Simulation summary

[HSE06] aluminium nitride, defect pair of H at an interstitial site and Al-site Y (H_i–Y_Al), charge 0, spin 1/2, about Cs symmetry, nucleus: Al with 4 N at 1.85 to 1.93 Å and 1 H at 2.00 Å, 2.0 Å from the atom with the most spin, mean of 2 alike (remark: this charge is never the stable one; the isotropic part lacks core polarization): principal ²⁷Al hyperfine value (smallest in size) = -8.32 MHz, principal ²⁷Al hyperfine value (middle in size) = -10.7 MHz, principal ²⁷Al hyperfine value (largest in size) = -11.0 MHz